DFT results

- corundum (alumina), interstitial Ta atom, charge 0, spin 1/2, about C1 symmetry, nucleus: Ta with 6 O at 2.16 to 2.22 Å and 2 Al at 2.31 Å, part of the defect and with the most spin: DD-PBE0 on HSE06 geometries (remark: transition-metal guests' couplings missed their lab check; the orbital term is left out, and may be large; the isotropic part lacks core polarization) ¹⁸¹Ta anisotropic hyperfine parameter b (A∥ = a + 2b) 35.9 MHz
- ferroelectric orthorhombic hafnium oxide, Sc atom occupying a Hf lattice site paired with a Ta atom occupying a Hf lattice site, charge -1, spin 1/2, about C1 symmetry, nucleus: Ta with 7 O at 1.98 to 2.33 Å, part of the defect and with the most spin: HSE06 (remark: transition-metal guests' couplings missed their lab check; the electron may be partly the host's own; the orbital term is left out, and may be large; the isotropic part lacks core polarization; in a test radical the isotropic part was over 25% off the all-electron value) ¹⁸¹Ta anisotropic hyperfine parameter b (A∥ = a + 2b) -76.1 MHz
- monoclinic zirconia (space group No. 14), Sc atom occupying a Zr lattice site paired with a Ta atom occupying a Zr lattice site, charge +1, spin 1/2, about C1 symmetry, nucleus: Ta with 7 O at 1.94 to 2.22 Å, part of the defect, 4.83 Å from the atom with the most spin: HSE06 (remark: transition-metal guests' couplings missed their lab check; the isotropic part lacks core polarization; in a test radical the isotropic part was over 25% off the all-electron value) ¹⁸¹Ta anisotropic hyperfine parameter b (A∥ = a + 2b) 0.05 MHz